Calculated properties

- amorphous-phase La2O3, reaction La-O + NH3 → La-NH2 + H-O of one molecule with one La-O bond, at one 2.34 Å bond picked as typical, with the attacked La bonded to 7 O, and the leaving O to 4 La at angles of 96°, 102° and 102° to the bond: r²SCAN on r²SCAN+rVV10 geometries (remark: barely checked against measurements; a learned potential made the glass; other bonds change too; probably about 0.2 eV too low, to judge by coupled cluster on molecules; the search is unsure in glasses with a metal; the attacked bond doesn't fully break; a higher saddle may lie on the way) energy of the activated complex relative to the free gas and the bare glass 1.54 eV
- gaseous singlet RuH3Cl: ωB97X-D3(BJ) (remark: a species has a lower, rearranged form; a species is a high-lying singlet, not what would really form) electric dipole magnitude 3.39 D
- amorphous-phase La2Si2O7, reaction La-O + NH3 → La-NH2 + H-O of one molecule with one La-O bond, at one 2.36 Å bond picked for a low transition state, with the attacked La bonded to 7 O, and the leaving O to 3 La at angles of 109° and 110° to the bond: PBE0-D3(BJ) on r²SCAN+rVV10 geometries (remark: a learned potential made the glass; the attacked bond doesn't fully break) theoretical gamma-point energy gap of the simulation cell at the TS geometry 6.32 eV, theoretical Γ-point band gap of the product supercell 6.20 eV
- MoOBr2* dissociation to MoBr2* and O* on Mo/Si-terminated t-MoSi2(110): harmonic transition-state theory on optB88-vdW//rev-vdW-DF2 (remark: the same calculation in rev-vdW-DF2 missed its lab check on barriers) base-10 logarithm of the forward reaction rate constant in s⁻¹ at 200 °C 3.3, base-10 logarithm of the forward reaction rate constant in s⁻¹ at 300 °C 5.1, base-10 logarithm of the forward reaction rate constant in s⁻¹ at 400 °C 6.3, log10 of the reverse rate constant in s⁻¹ at 300 °C, per site at unit coverages 7.7
- indium zinc oxide (amorphous, 5 In per 1 Zn), In atom (bonded to 5 O and 1 H; to 6 O without the defect; 1.99 Å from the defect) at interstitial H (charge -1; as H on metal; nearest metals In at 1.9 Å, In at 2.0 Å, In at 2.9 Å, In at 3.1 Å and In at 3.3 Å): r2SCAN (remark: such values missed their lab check, which had only other elements; a learned potential made the glass; usually not the lowest form at this charge; includes a lasting rearrangement of the glass) ¹¹⁵In nuclear quadrupole coupling constant (C_Q) -161 MHz, ηQ 0.78
- amorphous HfO2 film on amorphous InGaZn4O7, Zn atom (bonded to 4 O at 1.94 to 2.19 Å; 2.5 Å from the defect's centre; 1.1 Å into the amorphous InGaZn4O7 from the interface) at an O vacancy with added H (charge +3; 1.0 Å into the amorphous HfO2 from the interface) in a stack: HSE06 ΔSCF (remark: atoms' shifts narrowly missed their lab check; one small model of the interface; includes a wider rearrangement of the stack; atoms move off their sites; the passivant doesn't stay bonded at the defect) ΔEB(Zn 2p) referenced to the average line position inside the a-InGaZn4O7 layer without the defect 0.64 eV
- F_O in amorphous In-Ga oxide (In:Ga = 1:2), at an O site originally bonded to Ga at 1.86 Å, Ga at 1.87 Å, Ga at 2.06 Å: DD-PBE0 (remark: a learned potential made the glass; not checked against measurements; one site in one model) Fermi level, counted upwards from the conduction band minimum, at which the ion takes two electrons and parts into a neutral O vacancy and a distant ion (charge +1) 0.34 eV
- InAlP2 (No. 115), Cu substitutional on Al (Cu_Al): r2SCAN (remark: the spin is unsure) number of unpaired electrons in the +1 charge state 3, number of unpaired electrons in the 0 charge state 2, number of unpaired electrons in the -1 charge state 1, number of unpaired electrons in the -2 charge state 0.0, local magnetic moment on the Cu atom in charge state +1, within its PAW sphere 0.43 μB, local magnetic moment on the Cu atom in charge state 0, within its PAW sphere 0.37 μB
- the gas-phase ligand exchange Mo(CH2CHCH2)4 + AlH3 → MoH(CH2CHCH2)3 + AlH2(CH2CHCH2): ωB97M-V on a saddle from the learned potential OrbMol-v2 (remark: not checked against measurements; DFT didn't confirm this saddle) transition-state energy without ZPE or thermal corrections vs. the free reactants (singlet route, step 2 of 2) -44.5 kJ/mol
- cubic Y2O3 (Ia-3), N on O's site next to a vacancy of Y, charge -3, spin 1/2, on the Y site with 6 O at a mean 2.28 Å, about C1 symmetry, nucleus: O with 4 Y at 2.23 to 2.43 Å, 2.87 Å from the atom with the most spin: DD-PBE0 on HSE06 geometries ¹⁷O Fermi contact term -4.15 MHz, ¹⁷O anisotropic hfi parameter (A∥ − a)/2 -2.73 MHz, ¹⁷O quadrupolar coupling constant CQ 0.68 MHz, integrated spin magnetization in the atom's Voronoi volume 0.016 electrons
- aluminum nitride (AlN), Ga substitutional on Al neighboring a S substitutional on N (Ga_Al–S_N), charge 0, spin 1/2, about Cs symmetry, nucleus: N with 4 Al at 1.86 to 1.90 Å, 3.21 Å from the atom with the most spin: r²SCAN on HSE06 geometries (remark: in a test radical the isotropic part was over 25% off the all-electron value) isotropic ¹⁴N hfcc 24.8 MHz, axial part b of the ¹⁴N hyperfine interaction (A∥ = a_iso + 2b) 1.73 MHz
- single Ru adatom at a close-packed step on vicinal V(110): RPBE (remark: the same calculation in r2SCAN+rVV10 missed its lab check on barriers; the program warned about an electronic state) activation energy for hopping down over the step edge, starting at the upper edge 1.541 eV, descent saddle-point energy for the exchange mechanism, relative to the upper-edge adsorption site 0.354 eV
- one Ni adatom on the Ta(110) surface biaxially compressed by 1.5%: RPBE (remark: the same calculation in r2SCAN+rVV10 missed its lab check on metal adatoms) adsorption energy relative to the free atom (negative = bound) -4.564 eV
- m-Hf0.5Zr0.5O2 (-111) slab in vacuum (P21/c, 6 cation layers), Hf and Zr in alternate planes, bare, doped with 1 Zn for Hf and 1 O vacancy per 44 Å² cell, dopants in the second cation layer: r²SCAN+rVV10 (remark: this method missed its lab check) energy of segregation from the centre of the film (negative if favourable) -0.555 eV per Zn
- α-alumina, Cl substitutional on O neighboring a Mg substitutional on Al (Cl_O–Mg_Al), charge +1, spin 1/2, about C1 symmetry, nucleus: Al with 5 O at 1.77 to 2.02 Å and 1 Cl at 2.26 Å, 2.02 Å from the atom with the most spin: r²SCAN on HSE06 geometries (remark: this charge is never the stable one) integrated spin magnetization in the atom's Voronoi volume -0.005 electrons
- a-In–Ga–Zn–O with cation ratio In:Ga:Zn = 5:1:6, O atom (bonded to 1 In and 2 Zn; 3.81 Å from the defect) at interstitial H (charge +1; as a hydroxyl; nearest metals Ga at 2.4 Å, In at 2.6 Å, Zn at 2.9 Å, In at 3.1 Å and In at 3.2 Å): r2SCAN (remark: not checked against measurements; a learned potential made the glass; without the cell's charged background, about 0.2 eV higher per unit of positive charge; with the core hole its sign may differ) initial-state contribution to the O 1s binding energy shift from the average over O atoms in the defect-free film -0.12 eV, O 1s binding energy shift without final-state effects, relative to the same atom in the absence of the defect 0.01 eV
- bare rutile SnO2(110), ordered monolayer of the phosphonic acid C12H24F3O3P (R-PO(OH)2 → RPO3H* + H*, R = 12,12,12-trifluorododecyl, H* on a surface anion): r²SCAN+rVV10 on rev-vdW-DF2 geometries (remark: this kind of calculation missed its lab check; sensitive to the slab's thickness; at one density or more, not every molecule is bonded to the surface; at one density or more, a proton has passed between the heads, so the equation gives their average form; at one density or more, protons moved, so the layer isn't quite the equation's product) energetically most favorable coverage on a per-molecule basis (out of 2.33, 3.11 and 4.66) 2.33 molecules/nm²
- silicon (Si), substitutional Ge neighboring substitutional S (Ge_Si–S_Si), charge +1, spin 1/2, about C3v symmetry, nucleus: Si with 4 Si at 2.35 to 2.36 Å, 3.87 Å from the atom with the most spin, mean of 6 alike: PBEsol on HSE06 geometries integrated spin magnetization in the atom's Voronoi volume 0.007 electrons
- carbon-doped InSb (F-43m) with a dopant concentration of 9.0×10²⁰ atoms/cm³ (6.25% of the indium replaced), periodic array of neutral dopants, at the undoped r2SCAN+rVV10 lattice, no spin-orbit coupling: LAK on r²SCAN geometries (remark: not checked against measurements; its carriers are neither clearly free nor bound) supercell magnetic moment per dopant atom 0.33 μB, on-site magnetic moment of carbon 0.03 μB, magnetic moment on the neighbours of C 0.11 μB
- an adlayer of CO on Al-terminated Ni2Al3(10-11), 1.21 nm² cell: r²SCAN+rVV10//rev-vdW-DF2 (remark: not checked against measurements; lies above a mixture of thinner and denser layers in rev-vdW-DF2) mean adsorption energy per adsorbate at 8.3 per nm² (negative values mean binding) -0.95 eV
- the reaction CoCl2* → CoCl* + Cl* on Al/Co-terminated CoAl(110) precovered with 6.6 Cl per nm², 0.91 nm² cell: harmonic transition-state theory on optB88-vdW//rev-vdW-DF2 (remark: the same calculation in rev-vdW-DF2 missed its lab check on clean surfaces' barriers; the saddle has no imaginary mode on a rigid slab) base-10 logarithm of the forward reaction rate constant in s⁻¹ at 200 °C 6.8, base-10 logarithm of the forward reaction rate constant in s⁻¹ at 300 °C 7.8, base-10 logarithm of the forward reaction rate constant in s⁻¹ at 400 °C 8.5, log10 of the reverse rate constant in s⁻¹ at 300 °C, per site at unit coverages 9.7, log10 γ (reaction probability per gas-phase collision with the surface, no blocking by the layer, 300 °C) 0.0
- indium antimonide (InSb), Ca substitutional on In (Ca_In): DD-RSH-CAM (remark: this charge state isn't settled) Ca–Sb nearest-neighbour bond length for charge +1 3.02 angstrom, off-center distance of the Ca dopant, charge state +1 1.21 angstrom
- protolysis reaction GaF3(g) + (CH3)2NNH2(g) → Ga(CH3N(CH3)NH)F2(g) + HF(g): collision-limit rate theory on PBE0-D3(BJ)//ωB97X-D3(BJ) (remark: the same calculation in ωB97M-V missed its lab check on rates; no saddle was found, and the real rate may be far lower; the pair may be trapped as a complex) upper limit to log₁₀ k at 100 °C (high-pressure limit, k in cm³ molecule⁻¹ s⁻¹) -13.5, upper limit to log₁₀ k at 200 °C (high-pressure limit, k in cm³ molecule⁻¹ s⁻¹) -12.8, upper limit to log₁₀ k at 300 °C (high-pressure limit, k in cm³ molecule⁻¹ s⁻¹) -12.4, upper limit to log₁₀ k at 400 °C (high-pressure limit, k in cm³ molecule⁻¹ s⁻¹) -12.1
- aqueous Ti-O scission with H2O2 as the etching species (no O-O cleavage, Ti(OH)3-OTi(OH)3 cluster for TiO2), 3 further explicit waters, etchant at 1 mol/L, a path on which the metal first binds the new group: ωB97M-V/SMD//B3LYP-D4 (remark: this method missed its lab check; the change with temperature is unreliable; the metal has fewer neighbors than in many solids, so may react far more easily than its film; the metal may hold too few waters; ωB97M-V's barriers on metals are below measured ones; forms with a further bridge, which can be much lower, were left out) ΔG‡ at 80 °C (maximum rise in G from the reactants or any prior minimum) 47.1 kJ/mol, common logarithm of the transition-state theory (TST) rate per bond per second in 1 molar etchant at 80 °C 5.9
- gas-phase proton-transfer reaction Al(C2H5)F2 + HF → AlF3 + C2H6: ωB97X-D3(BJ) S(products) − S(reactants) at 298 K and 1 bar -12.0 J/(mol K), zero-point energy difference (products minus reactants) 8.3 kJ/mol
- first transition state in the aqueous cleavage of the Si-O bond of Si(OSiH3)2(O⁻)-OSiH3 (a cluster model of SiO2 in an alkali) by F⁻, 3 further explicit waters, etchant at 1 mol/L, associative path; at this point: Si-F forms: B3LYP-D4/C-PCM (remark: continuum solvation is poor at so high a charge) d(Si–O) for the bond to the leaving group 1.740 angstrom, imag. freq. (abs. value) 142 cm-1, bond-forming Si–F distance 2.091 angstrom, angle between the incoming and leaving groups at the reaction center 170 degrees
- lone V atom on a free-standing 1H-MoS2 sheet, one layer thick, with Nb substituting for one Mo, where it lands, in a periodic sheet of 81 atoms: r²SCAN+rVV10 highest occupied level relative to vacuum on the atom side -4.43 eV, LUMO level, with the atom-side vacuum level as zero -3.99 eV
- interstitial O near the interface of SiO2 on 4H-SiC(1-100), 5.5 Å into the 4H-SiC from interface 2, bonded to 1 C + 1 Si at charge 0, bonded to 4 Si at charge -2, Fermi level at the VBM of 4H-SiC, against O2 molecules: HSE06 (remark: one site in one model; not checked against measurements) defect formation energy in charge state 0 1.23 eV, defect formation energy in charge state -1 4.71 eV
- α-cristobalite SiO2(101) with 4.9 single silanols per nm², band of the rock of CH3 bonded to Si (mixed with the antisymmetric Si-C stretch of CH3 bonded to Si; the 2nd highest in wavenumber of 3 such; 2 modes per cell) at the reacting site before the step O-SiMe3* + WF6 → O-WF5* + SiMe3F (earlier: SiMe3(NMe2) binds at O-H and loses NMe2 as HNMe2), 1.6 nm² cell: rev-vdW-DF2 (remark: such values missed their lab check in r2SCAN+rVV10) harmonic freq. (intensity-weighted avg.) 748 cm-1
- AlAs (F-43m), O on As's site at the As core of the 30° Shockley partial, Burgers vector 1/6⟨112⟩, line along ⟨110⟩, glide plane (111), core structure: glide set, with its core atoms paired along the line, one defect per 16.1 Å of line: r2SCAN O nearest-neighbour distance at the dislocation core (q = -1) 1.87 angstrom, Löwdin charge on O at the dislocation core in charge state -1 -0.81 e, distance of the lowest-energy site from the dislocation core centre, charge state -1 1.1 angstrom, excess Voronoi cell volume in the defect-free core at its preferred segregation site (charge state -1) 4.8 %
- zinc-blende ZnS (No. 216), Na substitutional on Zn neighboring a missing S atom (Na_Zn–V_S), charge -1, atom: Na with 3 S at 2.63 Å and 3 Zn at 3.15 to 3.16 Å, part of the defect: r2SCAN ground-state partial charge on sodium from Bader analysis 0.82 e
- hydrogen-terminated diamond (001) (2×1) surface, reaction NH2(g) + H* → NH3(g) (abstraction by a radical) at a surface C atom, 1.01 nm² cell: HSE06-D3(BJ)//r²SCAN+rVV10 with a ωB97M-V cluster correction (remark: r2SCAN+rVV10 missed its lab check on barriers) transition-state energy relative to the adsorbed state 0.41 eV, transition state energy with respect to the isolated reactants 0.29 eV, reverse reaction barrier relative to the adsorbed product state 0.65 eV, effective energy barrier including the desorption step (largest climb from any state to any later state) 0.41 eV